DFT results

When Mg3TaN3 (space group Cmcm) is calculated with DFT-r2SCAN, the volume is 13.1 Å³/atom. When BaSr<sub>2</sub>As<sub>2</sub> (space group P-3m1) is calculated with N12 (remark: doubtful), the hole mass (harmonic mean over directions) is 1.239 m_e. We ran HISS on Ni<sub>3</sub>AuSn<sub>2</sub> (space group P-3m1) and found that its density of states within about 0.2 eV of the Fermi level is 0.244 states/eV per atom. When 2H-CrS2 (space group P63/mmc) (+5.4% shear strain between [11-20] and [0001]) is calculated with rVV10 (remark: without LO-TO splitting), the highest zone-center phonon frequency is 488 cm-1.